Task: estimate the r²SCAN+U result for EuMn(CO3)2 (space group R-3).
Answer: m(Eu) 6.78 Bohr magnetons and m(Mn) -4.29 Bohr magnetons

Q: What does r2SCAN meta-GGA give for intermetallic SrCaNi4 (space group F-43m)?
A: The m(Ni) is 0.21 Bohr magnetons.